Simulation summary

Ba$_4$Pt in P2/m, monoclinic / PBEsol / lowest zone-centre optic mode frequency (negative when imaginary): 24.40 cm^-1
InAl$_3$B$_2$As$_6$ in P3m1, trigonal / PET-OMat-S (machine-learned potential) / volume: 21.1 Å3/atom
LaEuPd6Au4 in Immm / PBEsol (remark: without LO-TO splitting) / ω$_{max}$(Γ): 248 cm^-1
Cs$_2$TlInI$_4$ in P2/m, monoclinic / LDA / Debye temperature (elastic): 106.8 K
tetragonal zircon BiVO$_4$, uniaxial strain ∥ [001]: +1.5% / r²SCAN50 / calculated minimum direct energy gap: 6.624 eV
Ta$_8$Ir in I4/mmm, tetragonal, cell parameters taken from V$_8$Ir / HSE06 / calculated E$_g$: 0.00 eV
NaFePb$_2$O$_6$ in R3, rhombohedral / PBEsol (remark: doubtful) / lowest zone-centre optic mode frequency (negative when imaginary): 95.57 cm^-1
CaAl$_2$Se$_4$ in I$\bar{4}$, tetragonal / r2SCAN (remark: doubtful: two programs disagree under PBEsol) / hole eff. mass (directional harmonic avg.): 1.064 m_e
ilmenite LiNbO$_3$, [1$\bar{1}$00], [11$\bar{2}$0] shear strain component = +4.5% / PET-OMat-S (machine-learned potential) / elastic strain energy: 3.603 meV/atom / shear stress σ$_s$: 2.196 GPa
RbBrF$_2$ in P6$_3$/mmc, hexagonal / PET-MAD-S 1.6 (machine-learned potential) / volume: 27.0 Å3/atom
Nb3CoMo4 in P4/mmm / MACE-MPA-0 (machine-learned potential) / lowest zone-centre optic mode frequency (negative when imaginary): 50.59 cm^-1
TaReSi in P$\bar{6}$2m, hexagonal / r2SCAN / heat of formation: -0.52 eV per atom
ordered Sn$_{0.5}$Ge$_{0.2}$Si$_{0.3}$ in R3m, rhombohedral, external pressure of 1 GPa / PBEsol / relative volume variation: -1.813 %
La$_3$Y$_3$Zn$_3$AlSn$_2$ in Imm2, orthorhombic, cell parameters taken from La$_3$Y$_3$Zn$_3$AlGa$_2$ / PBEsol (remark: without LO-TO splitting) / ω$_{max}$(Γ): 252 cm^-1
ordered In$_{0.25}$Al$_{0.75}$Sb in Cm, monoclinic / PBEsol / lowest zone-centre optic mode frequency (negative when imaginary): 38.44 cm^-1
rock-salt SrS in Fm-3m / r2SCAN / total (electronic + ionic) dielectric constant: 10.5; vs lab value: static permittivity 9.4